Task: estimate the r2SCAN result for CuHfBaAs₃ (space group Cmcm, no. 63).
Answer: D(EF) 0.17 per eV per atom

Q: What does r2SCAN give for Au7Sn3 (space group C2/m)?
A: The D(EF) is 0.35 per eV per atom.

Q: What does r2SCAN give for TiLa₃As₅ (space group P6₃/mcm, no. 193)?
A: The D(EF) is 0.23 per eV per atom.

Task: estimate the r2SCAN result for TaNi2Ir (space group P4/mmm).
Answer: D(EF) 0.21 per eV per atom